First-principles data

| Crystal | Symmetry | System | Method | Remark | Result |
|---|---|---|---|---|---|
| alpha-aluminum oxide | - | Mn-for-Al substitution (Mn_Al), charge 0, spin 2, about C1 symmetry, nucleus: O with 3 Al at 1.87 to 2.00 Å and 1 Mn at 1.88 Å, 1.88 Å from the atom with the most spin | DD-PBE0 on HSE06 geometries | - | isotropic ¹⁷O hyperfine coupling a 2.00 MHz; axial ¹⁷O hyperfine coupling b (A∥ = a + 2b) 2.23 MHz; net spin on the atom (in its Voronoi cell) 0.008 electrons |
| BN | F-43m | Si on B's site next to a vacancy of B, in its lowest form at each charge | HSE06 | not checked against measurements | lowest principal value of the elastic dipole (positive if it expands the crystal) (charge -2, Fermi level at the valence band top) 17.1 eV; middle principal value of the elastic dipole (positive if it expands the crystal) (charge -2, Fermi level at the valence band top) 24.3 eV; highest principal value of the elastic dipole (positive if it expands the crystal) (charge -2, Fermi level at the valence band top) 27.4 eV |